DFT results

SiO2 on Si0.5Ge0.5(001) strained to the silicon lattice, Si dangling bond (backed by two Si and one Ge, a centre of the Pb family) near the interface, 0.9 Å into the Si0.5Ge0.5 from interface 1, total charge 0, reaction: Si• + H2 → Si-H + H / LC-ωPBE + transition-state theory with a kT/h prefactor (remark: one path at one site in one model; the released atom ends up bonded, not free; the reactants have a lower arrangement; the same calculation in HSE06 missed its lab check) / log10(k_forward [s⁻¹]), ZPE included, at 125 °C 2.1 / log10(k_forward [s⁻¹]), ZPE included, at 400 °C 6.7
interstitial H in a non-crystalline In-Ga-Zn mixed oxide (In:Ga:Zn = 1:1:2 by moles of metal), hydroxyl form, q = -1, O bound to Ga/Zn at 1.87/1.94 Å, next-closest O to H 1.67 Å away / DFT (r2SCAN) (remark: a learned potential made the glass; this method's wavenumbers just missed their lab check) / harmonic O-H stretching frequency 2985 cm-1 / bond length d(O-H) 1.002 Å / H Bader charge 0.63 e
NiAl (Pm-3m), in shear on (123) along [11-1], other stresses relaxed / DFT (r2SCAN) / deformation energy (1.4% strain in shear) 0.4 meV atom⁻¹ / deformation energy (3.5% strain in shear) 2.6 meV atom⁻¹ / deformation energy (7% strain in shear) 10.8 meV atom⁻¹ / deformation energy (10.5% strain in shear) 24.6 meV atom⁻¹ / deformation energy (14% strain in shear) 43.5 meV atom⁻¹ / deformation energy (17.5% strain in shear) 65.9 meV atom⁻¹
C vacancy near the interface of SiO2 on 4H-SiC(1-100), 4-fold Si-coordinated site in 4H-SiC, 5.6 Å away from interface 1 / hybrid DFT (HSE06) (remark: one site in one model; a metastable level; not converged with the cell's size; an unsure charge correction; this method missed its lab check; includes rebonding) / vertical transition level for charge -1 to -2 above the VBM of 4H-SiC 3.38 eV / relaxation energy after the vertical transition from charge -1 to -2 1.16 eV / ΔQ = (Σ mi ΔR_i²)^½ between charge states -1 and -2 11.6 amu^½ Å
oxidative reaction of the HO2⁻ ion with the Ge–Ge linkage of Ge(GeH3)2(OH)–GeH3 (a molecular model of germanium) in aqueous medium, concerted oxidation with 3 additional explicit waters, etchant concentration 1 mol L⁻¹ / LC-ωPBE-D3(BJ)/SMD//B3LYP-D4 (remark: this method missed its lab check) / free energy of the pre-reaction complex with respect to the isolated reactants at 25 °C 5.0 kJ/mol / Gibbs energy of the transition state relative to the separated reactants (2 Ge-O bonds form, Ge-Ge breaks, O-O breaks and H transfer, 25 °C) 106.0 kJ/mol / Gibbs free energy of the product complex relative to the separated reactants at 25 °C -346.5 kJ/mol
gas-phase ion-pair formation e⁻ + nBu → 1-C4H8⁺ + H⁻ + e⁻, parent molecule: butyl radical / ωB97M-V//ωB97X-D3(BJ) (remark: not checked against measurements) / thermodynamic threshold energy at 0 K 9.93 eV
gaseous PbBr2, name: lead dibromide / ωB97X-D3(BJ) / energy of zero-point vibrations 0.033 eV
the gas-phase ligand exchange Al(CH3CH(CH3)O)(CH3)2 + SiH2Cl2 → Al(CH3CH(CH3)O)(CH3)Cl + SiH2ClCH3 / CCSD(T)//ωB97X-D3(BJ) (remark: not checked against measurements) / heat of reaction ΔH at 298 K -80.9 kJ/mol
CoSi2 (Fm-3m), fluorite-type structure, in uniaxial strain normal to (111), lateral lattice held / DFT (r2SCAN) (remark: not checked against measurements; in r2SCAN an instability sets in before the peak; the crystal gives way abruptly) / σ_ideal (uniaxial strain, first true-stress peak) 39.4 GPa / engineering tensile strain at peak stress 33.8 %
the gas-phase dissociation nPrCOOH → CH2C(O)OH + C2H5, parent molecule: butyric acid / B2GP-PLYP-D3(BJ)//ωB97X-D3(BJ) (remark: not checked against measurements) / BDE(0 K) 3.52 eV
reaction Co(acac)2* → Co(acac)* + acac* on Al/Co-terminated CoAl(110) precovered with 5.0 CH3 per nm², 1.6 nm² cell, acac: acetylacetonate / RPBE//rev-vdW-DF2 (remark: may include the slab's own magnetism; the layer rearranges into a higher form than its reference, and a lower one may exist; the clean surface's value is doubtful; getting through the layer probably has a higher barrier; only an estimate, as no saddle converged; it binds differently on the clean surface) / transition-state energy relative to that on the clean surface, both referenced to the gas phase 1.16 eV
Ta (Im-3m), Ru migration by the vacancy mechanism, on Ta's site, paired with a vacancy of Ta / optB86b-vdW on r2SCAN geometries (remark: the same calculation in r2SCAN missed its lab check on differences between solutes) / Q with thermal equilibrium vacancies 4.75 eV / activation energy for diffusion with a frozen-in vacancy concentration 1.57 eV
rutile titanium dioxide (No. 136), Ag substitutional on Ti, μ_tot(q = -2) = 1 μB, μ_tot(q = -3) = 0 μB / hybrid DFT (HSE06) (remark: depends on the cell's size; the host also self-traps holes; such energies were too low in their lab check) / vertical optical emission energy, defect to valence band, charge -3 before capture 1.00 eV / vertical absorption energy for exciting a valence band electron to the defect at charge -2 2.64 eV
interstitial H in a stack of amorphous Al2O3 between W(110) electrodes with 6.2 more O per nm², 1.2 Å from the electrode's outer plane at interface 1, 8.8×10¹³ per cm² / hybrid DFT (HSE06) (remark: one site in one model; unstable Bader basins) / number of electrons transferred from the defect to the electrode (Bader) -0.42 / Q_Bader(H) -0.45 e
gas-phase reaction TiCp(NMe2)3 + NH3 → Ti(NH2)(NMe2)3 + CpH / transition-state theory on r2SCAN-D4//PBE0-D3(BJ) (remark: not checked against measurements; the barrier from the reactants' complex may be much higher) / log10 of the pseudo-first-order rate constant in s⁻¹ at 100 Pa of co-reactant and 200 °C -7.4 / log10 of the pseudo-first-order rate constant in s⁻¹ at 100 Pa of co-reactant and 300 °C -5.7 / log10 of the pseudo-first-order rate constant in s⁻¹ at 100 Pa of co-reactant and 400 °C -4.4
cleavage of the Zr–O bond by aqueous H2PO4⁻ in the Zr(OH)3-OZr(OH)3 cluster model of ZrO2, 3 extra explicit H2O, [etchant] = 1 M, incoming ligand coordinates to the metal first / ωB97M-V/C-PCM//B3LYP-D4 (remark: this method missed its lab check; the metal has fewer neighbors than in many solids, so may react far more easily than its film; the metal may hold too few waters; ωB97M-V's barriers on metals are below measured ones; forms with a further bridge, which can be much lower, were left out) / ΔG‡ at 25 °C (maximum rise in G from the reactants or any prior minimum) 73.2 kJ/mol / log10 of the per-bond transition state theory rate in s⁻¹ at 25 °C in 1 M etchant 0.0
Sn-alloyed anatase TiO2 with 1 Sn on the Ti sublattice per 8 formula units, (101) epitaxial film at a biaxial misfit strain of 0%, P-42m phase / r2SCAN+rVV10 (remark: not checked against measurements) / theoretical bandgap 2.58 eV
N dopant at the O site of amorphous In-Zn-O with cation ratio In:Zn = 1:5, at an O site with original Zn–O bond lengths of 1.94, 1.94, 2.03 and 2.14 Å / HISS (remark: a learned potential made the glass; not checked against measurements, and a related check on crystals missed; a single hole may be bound too weakly; one site in one model) / effective U parameter (correlation energy) 0.19 eV
amorphous In-Ga-Zn-O (In:Ga:Zn = 2:1:1), O atom (bonded to 1 Ga and 2 Zn; to 1 In, 1 Ga and 1 Zn without the defect; 2.39 Å from the defect) at an O vacancy (charge +2; the missing O was bonded to 2 In and 2 Zn; nearest metals Zn at 1.8 Å, Zn at 2.1 Å, In at 2.3 Å, In at 2.7 Å and Ga at 3.3 Å) / DFT (r2SCAN) (remark: such values missed their lab check; a learned potential made the glass; includes a lasting rearrangement of the glass) / ¹⁷O quadrupolar coupling constant C_Q -4.16 MHz / η (EFG) 0.85
In_Mo defect 1.5 Å beneath the Si-terminated (110) surface of Mo3Si, off-site relaxation of In / RPBE on rescaled rev-vdW-DF2 geometries (remark: the same calculation in rev-vdW-DF2 missed its lab check on pure metals) / E_form(In_Mo) with respect to InH3(g) − 3/2 H2(g) and solid Mo -0.30 eV / impurity segregation energy, E(this site) − E(same site type 4.1 Å deep) -1.53 eV
clean Ru(0001), bis(cyclopentadienyl)ruthenium adsorbed on a full inhibitor layer of butylphosphonic acid (bound by BuPO3H2 → PC4H10O3* + ½ H2; 5.7 per nm²), A = 1.57 nm² per cell / rev-vdW-DF2//r2SCAN+rVV10 (remark: not checked against measurements; the reference layer relaxed to a lower form) / adsorption energy for molecular (undissociated) adsorption, negative if favourable -0.49 eV
free pair of neutral helium and xenon atoms, lowest electronic state found, unrestricted calculation / scalar-relativistic r2SCAN / spin-squared expectation value ⟨S²⟩ at 0.35 Å 0.05 / spin-squared expectation value ⟨S²⟩ at 0.4 Å 0.60 / spin-squared expectation value ⟨S²⟩ at 0.45 Å 0.83 / spin-squared expectation value ⟨S²⟩ at 0.5 Å 0.32 / spin-squared expectation value ⟨S²⟩ at 0.6 Å 0.00 / spin-squared expectation value ⟨S²⟩ at 0.7 Å 0.00
amorphous SiO2 surface at a coverage of 4.1 OH per nm², O atom (in a molecule with no bond to the surface; bonded to C; accepting 2 H bonds from O) of intact adsorbed butanal, at a coverage of 0.69/nm² / HSE06 ΔSCF on r2SCAN+rVV10 geometries (remark: its lab check passed, but had no case like this; one small patch, and a learned potential made the glass; the surface is metastable, as it has a lower form; at best metastable, as a reacted form is lower) / O 1s core ionization energy (relative to the vacuum level of the surface with no adsorbate, calibrated using one experimental peak) 538.64 eV / oxygen 1s core-electron binding energy shift (ΔCEBE) from the same level in the substrate 0.47 eV
one Ru atom on suspended graphene with a C mono-vacancy under 6% tensile biaxial strain, at the relaxed adatom position / r2SCAN+rVV10 / net Bader charge of Ru 0.69 e / Hirshfeld moment on Ru 0.00 Bohr magnetons / total magnetization 0 Bohr magnetons / r_min(Ru–C) 1.89 Å
gaseous IrCp(C2Me2)(CO), name: (2-butyne)(carbonyl)(cyclopentadienyl)iridium / ωB97M-V//ωB97X-D3(BJ) / C 2p character of the orbital vacated on vertical ionization 61 % / Ir 5d character of the orbital vacated on vertical ionization 25 % / O 2p character of the orbital vacated on vertical ionization 8 % / r_rms (ionized orbital, vertical ionization) 2.2 Å
aqueous cleavage of the Ge-H bond of GeH(GeH3)2-H (a cluster model of germanium) by OH⁻ with N(CH3)4⁺, adduct-free direct pathway, 1 M etchant as a preformed complex, 3 added explicit waters / PBE0-D3(BJ)/SMD//B3LYP-D4 (remark: this method missed its lab check; in ωB97M-V/SMD it lies below a neighboring minimum, so is no barrier from that side) / relative free energy of the second transition structure (H transfer) at 25 °C, with the sum of the isolated reactants set to zero 102.3 kJ/mol
magnesium- and germanium-codoped wurtzite GaN, with 8.33% and 8.33% of cation sites occupied, respectively, fully relaxed, single Ga40Mg4Ge4N48 SQS, single domain / DFT (LDA) (remark: not checked against measurements) / piezoelectric tensor element e33 0.86 C/m² / piezoelectric tensor element e31 -0.47 C/m² / piezoelectric tensor element e15 -0.33 C/m² / clamped-film piezoelectric coefficient e31,f -0.70 C/m²
amorphous In-Ga-Zn-O (In:Ga:Zn = 2:1:2), O atom (bonded to 2 In and 1 Ga at 1.86 to 2.12 Å), defect-free quenched configuration #2 / DFT (r2SCAN) (remark: such values missed their lab check; a learned potential made the glass) / ¹⁷O quadrupolar coupling constant C_Q 4.45 MHz / η (EFG) 0.58
TiO2:Ge (rutile, 1 Ge_Ti in 8 f.u.), (001) film biaxially strained by 0%, space group C2/m, indexed on the ideal rutile cell with a ≤ b / r2SCAN+rVV10 (remark: not checked against measurements) / lattice parameter a 4.564 Å / unit-cell dimension b 4.564 Å / c lattice parameter 2.945 Å / cell volume per formula unit 30.67 Å³ / max(abs(α − 90°), abs(β − 90°), abs(γ − 90°)) 0.2 deg
dissociative (e,2e) ionization of gas-phase SiF4(NH3) to NH3⁺ and neutral SiF4 / B2GP-PLYP-D3(BJ)//ωB97X-D3(BJ) (remark: not checked against measurements) / thermodynamic threshold energy at 0 K 10.32 eV
ligand exchange in water (C2H8N2 + [Au(H2O)4]³⁺ ⇌ [Au(C2H8N2)(H2O)2]³⁺ + 2 H2O), ligand, in any protonation state: ethylenediamine / ωB97M-V/SMD//B3LYP-D4 with 12 explicit outer waters (remark: this method missed its lab check; the method's mean absolute error on like measurements is 1.8 log units; a structure keeps a stray imaginary mode) / lg K for complex formation at 25 °C 31.8 / standard Gibbs free energy change for the reaction at 25 °C -181.5 kJ/mol
ordered Hf0.5Zr0.5O2 (No. 7), complex formed by a H interstitial and a F substitutional on O, polar orthorhombic phase, Hf and Zr in alternate (001) planes, charge -2, at a 3-fold site of O, C1 symmetry, local vibrational mode: the 3rd highest of 3 / RPBE at r2SCAN's lattice / ω_harm (96-site cell, 1 k-point) 840 cm-1